We ran PBEsol on ordered Cd0.5Zn0.5S [Cm] and found that its lattice constant a is 13.08 Å, its lattice constant b is 3.927 Å, its lattice constant c is 6.888 Å, its density is 4.608 g/cm³, its mean distance to the nearest neighbour is 2.370 Å and its β of the conventional cell is 99.64 °.

When La-123 (Ba2LaCu3O7) ((001) in-plane biaxial strain of +2%, no out-of-plane cell relaxation) is calculated with r2SCAN, the calculated band gap is 0.00 eV.